Calculated properties

Calculations on a wurtzite-type Al0.67Sc0.33N(0001) capacitor with Ti-terminated TiN(111) electrodes at zero bias (8 cation planes thick, ordered alloy with zigzag chains of the rarer cation, rock-salt TiN strained to fit the film, abrupt single-domain model, polarized from bottom to top, with one N vacancy in the layer of cation plane 5 from the bottom, one per 55 Å², neutral cell, planes counted from the interface that the polarization points away from) with r2SCAN+rVV10 (remark: not checked against measurements; the electrode is strained by up to 5.6%) yield a LDOS at EF (cation plane 1) of 0.048 per eV per cation, a LDOS at EF (cation plane 2) of 0.0093 per eV per cation, a LDOS at EF (cation plane 3) of 0.0012 per eV per cation, a LDOS at EF (cation plane 4) of 0.00038 per eV per cation, a LDOS at EF (cation plane 5) of 0.0010 per eV per cation and a LDOS at EF (cation plane 6) of 0.00080 per eV per cation.
Calculations on the Mo(110)/wz-Al0.67Sc0.33N(0001)/Mo(110) heterostructure under short-circuit conditions (8 cation planes thick, ordered alloy with zigzag chains of the rarer cation, bcc Mo strained to fit the film, abrupt single-domain model, with 1/3 H added for each outermost cation at its top interface, polarized toward the top interface, planes counted from the interface that the polarization points away from) with r2SCAN+rVV10 (remark: not checked against measurements) yield a LDOS at EF (cation plane 1) of 0.038 per eV per cation, a LDOS at EF (cation plane 2) of 0.0042 per eV per cation, a LDOS at EF (cation plane 3) of 0.00053 per eV per cation, a LDOS at EF (cation plane 4) of 8.3e-05 per eV per cation, a LDOS at EF (cation plane 5) of 0.00023 per eV per cation and a LDOS at EF (cation plane 6) of 0.0012 per eV per cation.